First-principles data

Calculations on Sr₄Pd₂Au in R3m (R3m order with 50% unlike pairs) with PBEsol yield a volume of 29.1 Å³/atom.